First-principles data

At the PBEsol+DMFT level, N5Ta2V3 in P-6m2 shows a largest long-lived d-shell local moment in the paramagnetic state of 0.068 μ_B, a largest unscreened (instantaneous) d-shell local moment of 1.673 μ_B and a mass enhancement factor of 1.167.

At the DFT-PBEsol level, FeNi in Pmma shows a m_L (most magnetic element) of 0.052 μ_B.

According to DFT-r2SCAN, Ni6Pd2Pt in C2/m (on the lattice of PtPd2Cu6) has an electronic density of states near the Fermi level (within about 0.2 eV) of 1.124 states/eV per atom, a DOS spin polarization near E_F of -75.89 % and a max. atomic spin moment m_s of 0.965 μ_B.

According to DFT (LDA), Ca2Ni3CuSnSi in P3m1 has an electronic density of states near the Fermi level (within about 0.2 eV) of 0.525 states/eV per atom.

According to DFT-r2SCAN, tetragonal Mo5Si3 in I4/mcm (at 2 GPa) has a unit-cell parameter a of 9.627 angstrom, a lattice parameter c of 4.881 angstrom, a crystallographic density D_x of 8.281 g cm⁻³, an average nearest-neighbor distance ⟨d_NN⟩ of 2.501 angstrom, a shortest bond length from Si to its first coordination sphere of 2.441 angstrom and a longest Si–neighbour distance in the first coordination sphere of 2.795 angstrom. As measured, Mo5Si3 (W5Si3 type, I4/mcm) at ambient pressure has a = 9.62, c = 4.9 Å and a density of 8.19 g/cm³.

According to DFT-r2SCAN, AcLi2NaP2 in P-3m1 (+0.8% uniaxial strain along [0001]) (remark: doubtful: the cell may not be fully relaxed) has an E_strained − E_unstrained of 0.393 meV/atom and a uniaxial stress σ (positive in tension) of 0.419 GPa.

At the DFT-r2SCAN level, ZrPtSi in Pnma (+2% uniaxial strain along [001]) shows a longest Pt–neighbour distance in the first coordination sphere of 2.547 angstrom and an average strain perpendicular to the loading direction of -0.556 %.

At the TASK level, aluminum niobate in Cmcm shows a theoretical minimum direct band gap of 4.514 eV.